Simulation summary

With r2SCAN meta-GGA, we obtain for V$_3$Se$_4$ (C2/m, #12) an average Bader volume per V atom of 10.8 Å3 and an average Bader volume per Se atom of 25.9 Å3.
With HSE06 hybrid DFT, we obtain for C$_4$H$_{14}$Cl$_2$N$_2$ (P2$_1$/c, #14) a computed band gap of 6.82 eV.
With r²SCAN+rVV10, we obtain for Nb$_3$SeIBr$_3$Cl$_3$ (P3m1, #156) a G of 16.2 GPa, a Young modulus of 40.8 GPa, a Poisson's ratio ν of 0.26, a D$_{calc}$ of 4.90 g/cc, a bulk modulus B of 23.7 GPa and a universal elastic anisotropy index of 4.7.
Calculations on Pd3Cu2Au4 (C2/m) with r2SCAN meta-GGA yield a G of 42.6 GPa, a Young modulus of 118 GPa, a Poisson's ratio ν of 0.38, a D$_{calc}$ of 14.8 g/cc, a bulk modulus B of 165 GPa and a universal elastic anisotropy index of 1.1.